First-principles data

Q: What does r2SCAN give for CuScS2 (P3m1)?
A: The total magnetic moment per atom is 0.00 μ_B/atom.

Q: What does HSE06 give for cuprite red copper oxide?
A: The total magnetic moment per atom is 0.00 μ_B/atom.

Q: What does HSEsol give for monoclinic Cd2 P1 Sb3 Sn2 (C2, no. 5)?
A: The total magnetic moment per atom is 0.00 μ_B/atom.

Task: estimate the r2SCAN result for trigonal Ca1 O5 Zn4 (P3m1, no. 156).
Answer: total magnetic moment per atom 0.00 μ_B/atom

Q: What does r2SCAN give for orthorhombic Fe3 Ge2 Zr1 (Pmmn, no. 59)?
A: The total magnetic moment per atom is 1.02 μ_B/atom.

Q: What does r2SCAN+U give for rhombohedral tricalcium tungstate (R-3, no. 148)?
A: The total magnetic moment per atom is 0.00 μ_B/atom.

Q: What does r2SCAN give for BiSc4Te3 (P63/mmc)?
A: The total magnetic moment per atom is 0.00 μ_B/atom.

Task: estimate the r2SCAN+rVV10 result for tetragonal La2 O4 Pt1 (I4/mmm, no. 139).
Answer: total magnetic moment per atom 0.00 μ_B/atom

Q: What does r2SCAN give for tetragonal caesium perrhenate (I4_1/a, no. 88)?
A: The total magnetic moment per atom is 0.00 μ_B/atom.

Task: estimate the r2SCANh result for alpha-PbO2-type germanium(IV) oxide.
Answer: total magnetic moment per atom 0.00 μ_B/atom

Task: estimate the r2SCAN result for antifluorite dicalcium silicide.
Answer: total magnetic moment per atom 0.00 μ_B/atom

Q: What does r2SCAN give for La2Ir2Sn (C2/c)?
A: The total magnetic moment per atom is 0.00 μ_B/atom.